Q: What does DFT-HSE06 give for a dangling bond on a Si atom bonded to three N, with O added, near the interface of Si3N4 on the polar orientations of GaN (1.0 Å into the amorphous Si3N4 from interface 2, the N face, (000-1), of GaN against Si3N4) (remark: one site in one model; the site was built around H, so may be tight; a lower structure may be missing; the passivant also bonds to other atoms; its rebonding leaves an atom further out short of a bond; not checked against measurements)?
A: The passivation reaction energy relative to O2 molecules, with the Fermi level at GaN midgap (negative if exothermic) is -2.45 eV and the passivation reaction energy (negative if exothermic) from H2O, releasing H2 (Fermi level at mid-gap of GaN) is 0.17 eV.